Computed values

compound; case; theory; remark; result
clean (111) facet of Cu; reaction HfCp2Cl2 → Hf(C5H5)Cl2* + C5H5* (HfCp2Cl2 = dichlorobis(cyclopentadienyl)hafnium), 0.88 nm² cell; r²SCAN+rVV10; "crowded by its periodic images; the saddle covers only part of the step"; Bader partial charge on the reacting Hf atom in the transition-state structure 2.04 e
hydroxylated monoclinic HfO2(-111) surface with terminal and bridging OH densities of 2.3 and 2.3 nm⁻², respectively; "reaction O-Hf(NEtMe)3* + H2O → O-Hf(NEtMe)2(OH)* + HNEtMe (co-reactant's ligand exchange; following O-H* + Hf(NEtMe)4 → O-Hf(NEtMe)3* + HNEtMe; the grafted Hf is bonded to two O of the surface), 1.31 nm² cell"; r²SCAN+rVV10; -; "q_Bader of the reacting Hf atom at the TS 2.56 e; q_Bader of the reacting N atom at the TS -1.24 e; q_Bader of the reacting O atom at the TS -1.23 e; q_Bader of the reacting H atom at the TS 0.57 e"
AlN(0001) fully covered by NH2 and NH3 in a 3:1 ratio, one per top Al site; reaction N-H* + HfCp(NMe2)3 → N-Hf(NMe2)3* + CpH (HfCp(NMe2)3 = (cyclopentadienyl)tris(dimethylamido)hafnium), 1.00 nm² cell; r²SCAN+rVV10; the polar slab has an unscreened field; Bader partial charge on the reacting Hf atom in the transition-state structure 2.39 e
α-cristobalite SiO2(101) with 4.9 single silanols per nm²; "reaction O-HfCl3* + HCOOH → O-HfCl2(O2CH)* + HCl (co-reactant's ligand exchange; following O-H* + HfCl4 → O-HfCl3* + HCl; the grafted Hf is bonded to one O and one OH of the surface), 1.63 nm² cell"; r²SCAN+rVV10; the saddle may be that of another motion; "q_Bader of the reacting Hf atom at the TS 2.62 e; q_Bader of the reacting Cl atom at the TS -0.53 e; q_Bader of the reacting H atom at the TS 0.47 e"
hydroxylated (0001) slab of hexagonal La2O3 bearing 10.0 OH per square nanometer of surface; "reaction O-Hf(NMe2)3* + H2O → O-Hf(NMe2)2(OH)* + HNMe2 (co-reactant's ligand exchange; following O-H* + Hf(NMe2)4 → O-Hf(NMe2)3* + HNMe2; the grafted Hf is bonded to one O and two OH of the surface), 1.20 nm² cell"; r²SCAN+rVV10; the saddle covers only a later part of the step; "q_Bader of the reacting Hf atom at the TS 2.60 e; q_Bader of the reacting N atom at the TS -1.09 e; q_Bader of the reacting O atom at the TS -1.27 e; q_Bader of the reacting H atom at the TS 0.39 e"